DFT results

At the HSE06 hybrid DFT level, a Si dangling bond (backed by three Si, a model of the Pb1 centre) near the interface of model 2 of the SiO2/Si(001) interface (1.1 Å into the Si from interface 2, total charge 0, reaction: Si• + H2 → Si-H + H) (remark: one path at one site in one model; the released atom ends up bonded, not free; this method missed its lab check) shows an energy of the initial state relative to the neutral dangling bond alone and H2 in the gas of 0.23 eV, an energy of the transition state relative to the neutral dangling bond alone and H2 in the gas of 1.25 eV, an energy of the final state relative to the neutral dangling bond alone and H2 in the gas of 0.60 eV and a reaction energy from separated reactants to separated products of 1.23 eV.